| Compound | Space group | Functional | Remark | Highest phonon wavenumber at q = 0 (without LO–TO splitting) [cm⁻¹] |
|---|---|---|---|---|
| In$_{3}$Ga$_{2}$P$_{3}$As$_{2}$ | Imm2, no. 44 | PET-OMAD-S (machine-learned potential) | without LO-TO splitting | 337 |
| Fe$_{3}$Ni$_{2}$ | C2/m, no. 12 | SevenNet-0 (machine-learned potential) | without LO-TO splitting | 271 |
| RuSeTe | Pmn21 | PET-OMAD-S (machine-learned potential) | without LO-TO splitting | 251 |
| IrNiGe$_{2}$ | Pmn2$_{1}$, no. 31 | MACE-MPA-0 (machine-learned potential) | without LO-TO splitting | 261 |
| Ga$_{2}$CO | R3m, no. 160 | MACE-MPA-0 (machine-learned potential) | without LO-TO splitting | 572 |
| Al$_{2}$CS | R3m, no. 160 | PBEsol | without LO-TO splitting | 731 |
| Cd$_{2}$AsCl | R3m, no. 160 | PET-MAD-S 1.6 (machine-learned potential) | without LO-TO splitting | 226 |
| TaNbN | P3m1, no. 156 | PBEsol | without LO-TO splitting | 559 |